{"compound": "MgCl⁻ + Br dissociation channel of electron attachment to an isolated MgClBr molecule", "method": "CCSD(T)//ωB97X-D3(BJ)", "remark": "not checked against measurements", "thermodynamic threshold energy at 0 K [eV]": 2.53}